compound, symmetry, case, method, electron affinity [eV]
NaNO2, Imm2, "(100) surface, 7.1 Å film", HSE06@PBE, 2.4